Calculations on the point defect Ag$_{\mathrm{Mg}}$ in Ca$_{5}$Mg [P$\bar{6}$m2, no. 187] (1 in 4) with mBEEF (remark: doubtful: it includes the strain energy of another functional's geometry) yield a substitution energy of -1.07 eV.

Calculations on RhSn$_{4}$ [Ccce, no. 68] with r2SCAN yield a density of states within about 0.2 eV of the Fermi level of 0.338 states/eV per atom.

Calculations on the neutral point defect V$_{\mathrm{Pd}}$ (site 2 of 5) in MnPd$_{12}$Sb$_{3}$ [P4/mmm, no. 123] (32-atom cell) with PBEsol yield a mean outward shift of the defect site's first shell of neighbours of -0.038 Å and a largest shift of a host atom of 0.070 Å.

Calculations on the point defect Pd$_{\mathrm{Fe}}$ in rhombohedral BiFeO$_{3}$ [R3c, no. 161] (1 in 6) with BEEF-vdW (remark: doubtful) yield a calculated widest gap near the Fermi level of 0.328 eV.

With r2SCAN+SOC, we obtain for the point defect Sn$_{\mathrm{Hf}}$ (site 4 of 5) in Hf$_{5}$TiNbN$_{7}$ [R3m, no. 160] (6.67% Sn) a density of states within about 0.4 eV of the Fermi level of 0.314 states/eV per atom.

Calculations on UCoGa$_{5}$ [P4/mmm, no. 123] with r2SCAN+rVV10 yield a density of states within about 0.4 eV of the Fermi level of 0.741 states/eV per atom.

With r2SCAN, we obtain for the (110) surface of La2ScAg [P4mm] (15.1 Å film) a density of states within about 0.2 eV of the Fermi level of 1.218 states/eV per atom.

With HSE06, we obtain for the neutral point defect S$_{\mathrm{Mo}}$ (site 1 of 2) in WMo$_{2}$SnS$_{8}$ [P3m1, no. 156] (36-atom cell) a density of states within about 0.4 eV of the Fermi level of 0.061 states/eV per atom.